Calculated properties

We ran r²SCAN on a Ge dangling-bond site (backing atoms Ge, Ge, O) with incorporated bromine in the vicinity of the interface of GeO2 with (001)-oriented Ge (0.8 Å into the Ge from interface 1) (remark: one site in one model; the site was built around H, so may be tight; a lower structure may be missing; not checked against measurements) and found that its binding energy (positive if bound) relative to a free Br atom (charge 0 before and after) is 2.09 eV, its binding energy (positive if bound) relative to a free Br atom (Fermi level at the VBM of Ge) is 2.09 eV, its binding energy (positive if bound) relative to a free Br atom (Fermi level at mid-gap of Ge) is 2.01 eV and its binding energy (positive if bound) relative to a free Br atom (Fermi level at the CBM of Ge) is 1.88 eV.